ZrBi (P2<sub>1</sub>3), neutral Bi-on-Zr antisite defect, 32-atom supercell, Zr-rich conditions by BEEF-vdW (remark: doubtful: it includes the strain energy of another functional's geometry) => defect formation enthalpy ΔH<sub>f</sub> 2.93 eV
Nb<sub>4</sub>NiAs (P4/mcc), neutral As vacancy, 24-site supercell by OFR2 => density of electronic states g(E) within roughly 0.4 eV on either side of the Fermi level 1.027 states/eV per atom
Sr<sub>4</sub>BiBr<sub>5</sub> (C2/m), neutral Br vacancy (site 3 of 3), 30-site supercell by DD-PBE0 => computed largest energy gap near the Fermi level 1.579 eV, computed gap between the highest occupied and lowest unoccupied levels 1.579 eV, total spin magnetic moment of the cell 1 μ_B, largest single-site spin moment (m<sub>max</sub>) 0.034 μ_B
Co5PtAl6 (Cmmm) by EV93 => density of electronic states g(E) within roughly 0.4 eV on either side of the Fermi level 0.433 states/eV per atom, spin polarisation near the Fermi level 40.04 %, largest single-site spin moment (m<sub>max</sub>) 0.468 μ_B